BaZn2Si (R-3m, rhombohedral); PBEsol; elastic Debye temperature θD 233.2 K
PtNiCu2Al4 (Pmmm, orthorhombic); PBEsol; elastic Debye temperature θD 402.3 K
MgScS2 (R-3m); PBEsol; elastic Debye temperature θD 540.0 K
ZnYScAl (F-43m, cubic); PBEsol; elastic Debye temperature θD 372.1 K
Co2MnIn (Fm-3m, cubic); PBEsol; elastic Debye temperature θD 393.6 K
YLuO2H2 (P-4m2); PBEsol; elastic Debye temperature θD 491.6 K
V2Al3 (C2/m, monoclinic); HSE06; elastic Debye temperature θD 660.2 K
Ta3Ti2W (Cmmm, orthorhombic); HSE06; elastic Debye temperature θD 298.5 K